Simulation summary

Q: What does r2SCAN+SOC give for Sc6InGaN8 (space group Immm) (remark: doubtful: it includes the strain energy of another functional's geometry)?
A: The mixing enthalpy with respect to Cmmm Sc3InN4 and Cmmm Sc3GaN4 is 7.723 meV per atom.